When SrMn<sub>2</sub>As<sub>2</sub> (P-3m1) (ε<sub>biax</sub> = +1.6% in the (0001) plane) is calculated with PBE (remark: doubtful), the near-Fermi-level density of states (DOS, window half-width ≈ 0.2 eV) is 0.174 states/eV per atom.